DFT results

Q: What does HSE06 at r²SCAN's lattice give for In on Zn's site next to N on Se's site in zinc-blende ZnSe [F-43m] (charge 0, C3v symmetry)?
A: The mean distance from N to 3 Zn neighbours (for the defect's N, 64-site cell, one k-point) is 1.998 Å.